Calculated properties

| Compound | Space group | System | Functional | Remark | Result |
|---|---|---|---|---|---|
| In3As2Sb | P1, triclinic | Cd_In defect (site 6 of 6), 1 of 12 replaced | PBEsol+D3 | - | calculated E_LUMO − E_HOMO 0.000 eV |
| W2S3Se | Pmn21 | neutral W vacancy (next to 3 S and 3 Se), 24-atom cell | PBE+D3(BJ) | - | calculated E_LUMO − E_HOMO 0.045 eV |
| AlGaIn2As4 | R3m, rhombohedral | Vac_As^× defect (next to 1 Ga and 3 In), 32 atoms/cell | DFT (LDA) | - | calculated E_LUMO − E_HOMO 0.000 eV |
| InGa2Al2N5 | Cm | neutral N vacancy (next to 3 Ga and 1 In), 30-atom cell | WC | - | calculated E_LUMO − E_HOMO 0.000 eV |
| GeSiS2Se2 | P1 | Br substituting for Se, 1 in 12 | HSE06@PBE | - | calculated E_LUMO − E_HOMO 0.898 eV; total spin moment per cell 0.999 μB; largest atomic spin magnetic moment 0.146 μB |
| trigonal tellurium | - | O_i^× defect, 27-atom simulation cell, +1% equibiaxial strain parallel to (0001) | DFT (LDA) | - | calculated E_LUMO − E_HOMO 0.057 eV |
| RbLi6BiO6 | R-3m | neutral O vacancy, 28-atom cell | HSE06@PBE | - | calculated E_LUMO − E_HOMO 1.604 eV |
| AlGa4InSb6 | R3, rhombohedral | Cu_i^× defect, 24 atoms/cell | DFT (PBEsol) | - | calculated E_LUMO − E_HOMO 0.000 eV |
| Al2Ga3InSb6 | P3m1, trigonal | Vac_Ga^× defect (site 2 of 3), 36 atoms/cell | DFT (r2SCAN) | doubtful: the moment doesn't fit the electron count, so bands are partly filled on this k-mesh | calculated E_LUMO − E_HOMO 0.000 eV |
| CuPt-ordered GaInSb2 | - | -1.5% biaxial strain in the (0001) plane ({111} of the parent cubic lattice) | PBE+D3(BJ) | - | calculated E_LUMO − E_HOMO 0.000 eV |
| Ga5P2As2Sb | Cm, monoclinic | Sb_As^× defect (site 1 of 2), 30 atoms/cell | vdW-DF-C09 | - | calculated E_LUMO − E_HOMO 0.000 eV |
| Mg2HgZnO4 | Amm2 | neutral Mg vacancy, 32-atom cell | r2SCAN+rVV10 | doubtful: the k-points may have missed a band edge, or a crossing of bands | calculated E_LUMO − E_HOMO 0.026 eV |
| Al3Ga5As8 | P3m1, trigonal | As_Ga^× defect (site 2 of 5), 48 atoms/cell | HSE06@PBE | - | calculated E_LUMO − E_HOMO 0.683 eV |
| BiSb3S3Te3 | R3m, rhombohedral | P_Te defect (next to 3 Sb), doped with 16.7% phosphorus | PBEsol+D3(BJ) | - | calculated E_LUMO − E_HOMO 0.000 eV |
| AlS | P63mc | Br substituting for S (site 1 of 4), 1 in 24 | PBE+D3(BJ) | - | calculated E_LUMO − E_HOMO 0.000 eV |
| antiperovskite SnSr3O | - | Bi_Sn defect, 1 of 7 replaced | DFT (PBEsol) | - | calculated E_LUMO − E_HOMO 0.000 eV |
| Sb3AsSe3 | R3m | S substituting for As, 1 in 4 | r2SCANh | - | calculated E_LUMO − E_HOMO 1.020 eV; total spin moment per cell 1 μB; largest atomic spin magnetic moment 0.142 μB |
| GeSi11 | P3m1, trigonal | In_Ge defect, 1 of 4 replaced | DFT (PBEsol) | doubtful: the moment doesn't fit the electron count, so bands are partly filled on this k-mesh | calculated E_LUMO − E_HOMO 0.000 eV |
| Sc5YN6 | C2/m, monoclinic | Zr_Sc defect (site 3 of 3), 1 of 15 replaced | DFT (PBE) | - | calculated E_LUMO − E_HOMO 0.000 eV |
| SnGe2SSe2 | P3m1 | P substituting for S, 1 in 4 | DFT (PBE) | - | calculated E_LUMO − E_HOMO 0.000 eV |
| Al3Ga3As5Sb | P3m1, trigonal | Si_Ga defect (next to 1 As and 3 Sb), doped with 16.7% silicon | PBE+D3 | - | calculated E_LUMO − E_HOMO 0.000 eV |
| WMoSe4 | P-3m1 | Sb substituting for W, 1 in 6 | revTPSS | - | calculated E_LUMO − E_HOMO 0.000 eV |
| In3GaSb4 | Amm2, orthorhombic | Vac_Sb^× defect (next to 2 Ga and 2 In), 32 atoms/cell | DFT (PBEsol) | - | calculated E_LUMO − E_HOMO 0.000 eV |
| Y4As2S3 | P-6m2 | - | DFT (LDA) | - | calculated E_LUMO − E_HOMO 0.000 eV |
| Ga2PSb | R3m, rhombohedral | - | revPBE | - | calculated E_LUMO − E_HOMO 0.000 eV |
| SnZrSSe3 | P3m1, trigonal | Br_Se defect (site 2 of 3), -1% (0001) epitaxial strain, dopant fraction 1/12 | rev-vdW-DF2 | - | calculated E_LUMO − E_HOMO 0.000 eV |
| Sn2SSe3 | P3m1 | Bi substituting for Sn (next to 6 Se), 12.5% Bi | hybrid DFT (HSE06) | - | calculated E_LUMO − E_HOMO 0.000 eV |
| Si3Ge5 | Cm, monoclinic | - | PBE+rVV10L | - | calculated E_LUMO − E_HOMO 0.125 eV |
| Sn2S3Se | Pmc21 | Bi substituting for Se, 1 in 4 | PBE+D3(BJ) | - | calculated E_LUMO − E_HOMO 0.000 eV |
| TaNb3Sb4 | Pmm2 | neutral Sb vacancy (site 4 of 4), 32-atom cell | DFT (PBE) | - | calculated E_LUMO − E_HOMO 0.000 eV |
| Al3BAs4 | R3m | neutral As-on-B antisite, 32-atom cell | DFT (PBE) | - | calculated E_LUMO − E_HOMO 0.000 eV |
| AlGa2N2P | Cm, monoclinic | P_i^× defect, 24 atoms/cell | DFT (PBEsol) | - | calculated E_LUMO − E_HOMO 0.000 eV |